Simulation summary

Task: estimate the DFT (PBEsol) result for NaAg2BiBrCl5 (P1).
Answer: ΔE$_f$ -0.94 eV per atom

Q: What does DFT (PBEsol) give for the rubidium tin magnesium telluride Rb$_2$SnMg$_2$Te$_4$ (C2/m)?
A: The ΔE$_f$ is -0.82 eV per atom.

Q: What does DFT (LDA) give for TiSi$_3$C$_4$ (P$\bar{4}$m2)?
A: The ΔE$_f$ is -0.14 eV per atom.

Q: What does hybrid DFT (HSE06) give for the ruthenium aluminum phosphide Ru$_2$AlP (P4/mmm) (remark: doubtful: it includes the strain energy of another functional's geometry)?
A: The ΔE$_f$ is -0.76 eV per atom.

Q: What does DFT (PBEsol) give for the magnesium cadmium sulfide MgCd$_4$S$_5$ (I$\bar{4}$m2)?
A: The ΔE$_f$ is -0.78 eV per atom.

Q: What does DFT (LDA) give for Al2SeSCl2 (P-1)?
A: The ΔE$_f$ is -1.35 eV per atom.

Q: What does MACE-MPA-0 (machine-learned potential) give for HfZrZn2 (Fm-3m)?
A: The ΔE$_f$ is -0.24 eV per atom.

Q: What does hybrid DFT (HSE06) give for the tungsten sulfide WS$_3$ (P4/nmm) (remark: doubtful: it relaxed to a cell whose proportions differ from the given one's by over 8%)?
A: The ΔE$_f$ is -0.03 eV per atom.

Q: What does SevenNet-l3i5 (machine-learned potential) give for SrAgCuSi2 (I-4m2)?
A: The ΔE$_f$ is -0.30 eV per atom.

Task: estimate the DFT (PBEsol) result for LiAg5Sb2O8 (P-4).
Answer: ΔE$_f$ -0.71 eV per atom

Q: What does PET-MAD-S 1.6 (machine-learned potential) give for the calcium cadmium arsenide CaCd$_5$As$_4$ (P$\bar{3}$m1)?
A: The ΔE$_f$ is -0.43 eV per atom.

Q: What does PET-MAD-S 1.6+D3(BJ) (machine-learned potential) give for the cesium sodium indium hydride Cs$_2$NaInH$_6$ (Fm$\bar{3}$m)?
A: The ΔE$_f$ is -0.21 eV per atom.

Task: estimate the MS-B86bl result for Y$_2$NiZn intermetallic (Amm2).
Answer: ΔE$_f$ -0.36 eV per atom

Task: estimate the DFT (PBEsol) result for the barium cadmium platinum silicide BaCd$_2$PtSi (I4mm).
Answer: ΔE$_f$ -0.48 eV per atom

Q: What does hybrid DFT (HSE06) give for Ga4Al2PSb5 (P3m1)?
A: The ΔE$_f$ is -0.26 eV per atom.

Q: What does DFT (r2SCAN) give for Li3GaI4 (I4/mmm)?
A: The ΔE$_f$ is -1.19 eV per atom.

Task: estimate the DFT (r2SCAN) result for ZrTi3Ag4In4 (P-43m).
Answer: ΔE$_f$ 0.02 eV per atom

Task: estimate the mBEEF result for the scandium silicide Sc$_3$Si (Pm$\bar{3}$m).
Answer: ΔE$_f$ -0.30 eV per atom

Task: estimate the PBEsol+D3 result for AlB$_2$PAs$_2$ (Imm2) (remark: doubtful: it includes the strain energy of another functional's geometry).
Answer: ΔE$_f$ -0.14 eV per atom

Q: What does DFT (PBEsol) give for TeO2 (Ima2)?
A: The ΔE$_f$ is -1.02 eV per atom.
As measured, TeO2 (P41212) has a formation enthalpy of -77.1 kcal/mol (298 K).

Q: What does WC give for the magnesium zinc oxide MgZn$_2$O$_3$ (Pmm2) (remark: doubtful: it includes the strain energy of another functional's geometry)?
A: The ΔE$_f$ is -2.03 eV per atom.

Q: What does MACE-MPA-0+D3(BJ) (machine-learned potential) give for CSe$_2$ (Pa$\bar{3}$)?
A: The ΔE$_f$ is 0.69 eV per atom.

Q: What does DFT (r2SCAN) give for TiAgZnIn intermetallic (P4mm)?
A: The ΔE$_f$ is -0.14 eV per atom.

Task: estimate the DFT (LDA) result for Ga$_2$AlBN$_4$ (P3m1).
Answer: ΔE$_f$ -0.97 eV per atom

Task: estimate the optB88-vdW result for PdSnBi$_2$ intermetallic (Cmmm).
Answer: ΔE$_f$ -0.05 eV per atom

Q: What does r2SCAN+rVV10 give for BaSrCuGa intermetallic (R3m)?
A: The ΔE$_f$ is -0.25 eV per atom.

Task: estimate the DFT (PBEsol) result for NaLiZnSnSe$_4$ (Pc).
Answer: ΔE$_f$ -0.74 eV per atom

Task: estimate the r2SCAN+rVV10 result for InGa3O6 (Cm).
Answer: ΔE$_f$ -2.06 eV per atom

Q: What does DFT (PBEsol) give for In2PBi (P3m1)?
A: The ΔE$_f$ is 0.02 eV per atom.

Q: What does hybrid DFT (HSE06) give for Sr2AgAu3Al6 (P-6m2)?
A: The ΔE$_f$ is -0.48 eV per atom.

Task: estimate the DFT (LDA) result for Cu$_2$CdVS$_2$Se$_2$ (Fmm2) (remark: doubtful: it includes the strain energy of another functional's geometry).
Answer: ΔE$_f$ -0.45 eV per atom

Q: What does DFT (PBEsol) give for Al2NP (P-4m2)?
A: The ΔE$_f$ is -0.74 eV per atom.